First-principles data

Compound	Case	Theory	Remark	Result
a bilayer of GaSe-type GaInSe2 (Se-Ga-In-Se from the bottom) on SnSe2 sliding from AbC AccA to AbC BaaB stacking	sites lettered from the bottom, anions in capitals, strained to a common lattice	optB86b-vdW	not checked against measurements; sensitive to the choice of valence shells	interlayer binding energy (in AbC AccA stacking) 19.45 meV/Å²; sliding energy barrier per cell from AbC AccA stacking 19.78 meV per unit cell; areal sliding barrier from AbC AccA stacking 1.531 meV Å⁻²; energy barrier to sliding out of AbC BaaB stacking 15.40 meV per unit cell; interlayer shear strength (τ_max) starting from AbC AccA stacking 315 MPa
PtSSe/ZrS₂ heterobilayer (PtSSe on top, ordered S-Pt-Se from the bottom) under interlayer sliding from AbC AbC to AbC BcA stacking	registry given bottom first, anions in caps, strained to a shared lattice constant a	r2SCAN+rVV10	not checked against measurements	AbC AbC-stacked interlayer binding energy 19.03 meV Å⁻²; sliding energy barrier from AbC AbC stacking 31.62 meV per unit cell; area-normalized sliding barrier from AbC AbC stacking 2.757 meV Å⁻²; sliding barrier out of AbC BcA stacking 7.70 meV per unit cell; max. interlayer shear stress τ_max leaving AbC AbC stacking order 587 MPa
a bilayer of HfSSe (S-Hf-Se from the bottom) on HfS2 sliding from AbC AbC to AbC BcA stacking	sites lettered from the bottom, anions in capitals, strained to a common lattice	DFT (LDA)	not checked against measurements; the LDA lacks long-range dispersion	AbC AbC-stacked interlayer binding energy 12.22 meV Å⁻²
bilayer of SnSSe (S-Sn-Se from the bottom) sliding from AbC AcB to AbC BaC stacking	atomic planes listed from the bottom, A/B/C for anions and a/b/c for cations	rev-vdW-DF2	not checked against measurements; sensitive to the choice of valence shells	binding energy between the layers in the AbC BaC stacking 18.21 meV Å⁻²; sliding barrier out of AbC BaC stacking 27.62 meV per unit cell; Eb per area for sliding from AbC BaC stacking order 2.258 meV Å⁻²; sliding barrier out of AbC AcB stacking 16.76 meV per unit cell; maximum lateral shear stress between the layers, starting from AbC BaC stacking 502 MPa
HfSe₂-supported HfSSe layer (Se-Hf-S bottom to top) under the AbC AcB → AbC BaC sliding transition	registry given bottom first, anions in caps, strained to a shared lattice constant a	optB86b-vdW	not checked against measurements; sensitive to the choice of valence shells	binding energy between the layers in the AbC AcB stacking 21.34 meV Å⁻²; sliding barrier out of AbC AcB stacking 14.26 meV per unit cell; Eb per area for sliding from AbC AcB stacking order 1.204 meV Å⁻²; sliding barrier out of AbC BaC stacking 12.09 meV per unit cell; maximum lateral shear stress between the layers, starting from AbC AcB stacking 277 MPa
a bilayer of HfSSe (Se-Hf-S from the bottom) on SnS2 sliding from AbC AcB to AbC BaC stacking	sites lettered from the bottom, anions in capitals, strained to a common lattice	r2SCAN+rVV10	not checked against measurements	binding energy between the layers in the AbC BaC stacking 16.36 meV Å⁻²; sliding barrier out of AbC BaC stacking 18.05 meV per unit cell; Eb per area for sliding from AbC BaC stacking order 1.546 meV Å⁻²; sliding barrier out of AbC AcB stacking 10.51 meV per unit cell; maximum lateral shear stress between the layers, starting from AbC BaC stacking 349 MPa
an antiparallel bilayer of MgCl2 on ZrS2 sliding from AbC AcB to AbC BaC stacking	sites lettered from the bottom, anions in capitals, strained to a common lattice	optB86b-vdW	not checked against measurements; this method probably binds layers somewhat too strongly	binding energy between the layers in the AbC AcB stacking 17.99 meV Å⁻²; sliding barrier out of AbC AcB stacking 15.11 meV per unit cell; Eb per area for sliding from AbC AcB stacking order 1.314 meV Å⁻²; sliding barrier out of AbC BaC stacking 7.10 meV per unit cell
trilayer MoSe₂–WSe₂–WSe₂ stacked AbA–CaC–AbA from the bottom up	registry given bottom first, anions in caps, strained to a shared lattice constant a	optB86b-vdW	not checked against measurements; sensitive to the choice of valence shells	interlayer binding energy per interface 24.79 meV Å⁻²
AbbA-BccB-CaaC-AccA-stacked 4-layer InSe	atomic planes listed from the bottom, A/B/C for anions and a/b/c for cations	optB86b-vdW	not checked against measurements; sensitive to the choice of valence shells	interlayer binding energy per interface 18.72 meV Å⁻²
antiparallel two-layer stack whose upper CdCl₂ layer glides over the lower SnSe₂ layer from AbC AcB to AbC BaC stacking order	registry given bottom first, anions in caps, strained to a shared lattice constant a	rev-vdW-DF2	not checked against measurements; sensitive to the choice of valence shells	binding energy between the layers in the AbC AcB stacking 13.41 meV Å⁻²; sliding barrier out of AbC AcB stacking 13.50 meV per unit cell; Eb per area for sliding from AbC AcB stacking order 1.059 meV Å⁻²; sliding barrier out of AbC BaC stacking 13.11 meV per unit cell; maximum lateral shear stress between the layers, starting from AbC AcB stacking 236 MPa
5-layer stack of BN in Ab Ba Ac Cb Bc stacking	atomic planes listed from the bottom, A/B/C for anions and a/b/c for cations	optB86b-vdW	not checked against measurements; this method probably binds layers somewhat too strongly	interlayer binding energy per interface 25.44 meV Å⁻²
bilayer of GaSe-type Ga2SSe (S-Ga-Ga-Se from the bottom) on HfS2 sliding from AbC AbbA to AbC BccB stacking	registry given bottom first, anions in caps, strained to a shared lattice constant a	optB86b-vdW	not checked against measurements; sensitive to the choice of valence shells	interlayer binding energy (in AbC AbbA stacking) 20.44 meV/Å²; energy barrier to sliding out of AbC AbbA stacking 22.01 meV per unit cell; sliding barrier per area out of AbC AbbA stacking 1.910 meV Å⁻²; ΔEs per unit cell, starting from AbC BccB stacking 7.32 meV per unit cell; peak interlayer shear stress (out of AbC AbbA stacking) 406 MPa
vdW stack of 6 WSe₂ monolayers in AbA/BcB/CaC/AbA/BcB/CaC registry	atomic planes listed from the bottom, A/B/C for anions and a/b/c for cations	optB86b-vdW	not checked against measurements; sensitive to the choice of valence shells	interlayer binding energy per interface 24.85 meV Å⁻²
antiparallel bilayer of CdI₂-structured PbCl₂ translating from AbC AcB to AbC BaC stacking	atomic planes listed from the bottom, A/B/C for anions and a/b/c for cations	rev-vdW-DF2	not checked against measurements; this method probably binds layers somewhat too strongly	binding energy per area between adjacent layers 10.71 meV Å⁻²; energy barrier to lateral sliding of the layers 25.95 meV per unit cell; barrier height per unit area along the sliding path 1.615 meV Å⁻²
stack of α-In2Se3-type In2S3 (fourfold side up), α-In2Se3-type In2S3 (fourfold side down) and α-In2Se3-type In2S3 (fourfold side up) (bottom to top) in AcBbA BcCaB CbAaC stacking	atomic planes listed from the bottom, A/B/C for anions and a/b/c for cations	optB86b-vdW	not checked against measurements; this method probably binds layers somewhat too strongly	interlayer binding energy per interface 19.42 meV Å⁻²
parallel-stacked bilayer MoS₂ along the AbA BcB → AbA CaC sliding path	ε_biaxial = +2%, registry given bottom first, anions in caps	rev-vdW-DF2	not checked against measurements; this method probably binds layers somewhat too strongly	binding energy per area between adjacent layers 22.25 meV Å⁻²; energy barrier to lateral sliding of the layers 17.55 meV per unit cell; barrier height per unit area along the sliding path 1.947 meV Å⁻²
monolayer WSe2 on a polar monolayer of CuBiP2Se6	2×2 on 1×1 cells, the polar layer strained to fit, the polar layer's dipole away from WSe2, which lies on its side without the Cu	optB86b-vdW	not checked against measurements; sensitive to the choice of valence shells	binding energy per area between adjacent layers 19.94 meV Å⁻²; spacing of the atomic planes bounding the van der Waals gap 3.380 angstrom
HfSSe/ZrS₂ heterobilayer (HfSSe on top, ordered S-Hf-Se from the bottom) under interlayer sliding from AbC AbC to AbC BcA stacking	registry given bottom first, anions in caps, strained to a shared lattice constant a	DFT (LDA)	not checked against measurements; the LDA lacks long-range dispersion	AbC AbC-stacked interlayer binding energy 12.43 meV Å⁻²
a bilayer of H-WSeTe (Te-W-Se from the bottom) on H-WSeTe (Se-W-Te from the bottom) sliding from AbA BaB to AbA CbC stacking	sites lettered from the bottom, anions in capitals	optB86b-vdW	not checked against measurements; sensitive to the choice of valence shells	AbA BaB interlayer binding energy 26.52 meV Å⁻²; barrier to interlayer sliding (initial stacking AbA BaB) 52.48 meV per unit cell; interlayer sliding barrier per unit area starting from the AbA BaB configuration 5.210 meV Å⁻²; sliding energy barrier from AbA CbC stacking 0.56 meV per unit cell; maximum lateral restoring force per unit area for interlayer sliding out of AbA BaB stacking 925 MPa
bilayer of α-In2Se3-type In2Te3 (fourfold side down) sliding from AbBcA BcCaB to AbBcA CaAbC stacking	atomic planes listed from the bottom, A/B/C for anions and a/b/c for cations	DFT (LDA)	not checked against measurements; rough, as the gap is nearly or fully closed; a layer's own planes slip at some shifts, so it may keep its form only by symmetry; the LDA lacks long-range dispersion	interlayer binding energy (in AbBcA BcCaB stacking) 13.72 meV/Å²
bilayer of ZrSSe (Se-Zr-S from the bottom) on GaSe sliding from AbbA BcA to AbbA CaB stacking	registry given bottom first, anions in caps, strained to a shared lattice constant a	DFT (LDA)	not checked against measurements; the LDA lacks long-range dispersion	interlayer binding energy (in AbbA BcA stacking) 11.78 meV/Å²
AbbA BccB AbbA BaaB-stacked 4-layer GaSe	atomic planes listed from the bottom, A/B/C for anions and a/b/c for cations	r2SCAN+rVV10	not checked against measurements	interlayer binding energy per interface 15.02 meV Å⁻²; potential step (top vacuum minus bottom vacuum) -0.7 mV; 2D sheet polarization normal to the plane (positive toward the top) -0.006 pC/m
heterostructure of monolayer WS₂ on polar monolayer α-In₂Se₃	√7×√7 on 2×2 cells, rotated by 19°, the polar layer strained to fit, the polar layer's dipole away from WS2, which lies on its sixfold side	optB86b-vdW	not checked against measurements; sensitive to the choice of valence shells	binding energy per area between adjacent layers 18.60 meV Å⁻²; spacing of the atomic planes bounding the van der Waals gap 3.250 angstrom
antiparallel bilayer of GaSe-type InTe sliding from AbbA BaaB to AbbA CbbC stacking	atomic planes listed from the bottom, A/B/C for anions and a/b/c for cations	DFT (LDA)	not checked against measurements; the LDA lacks long-range dispersion	interlayer binding energy (in AbbA CbbC stacking) 11.26 meV/Å²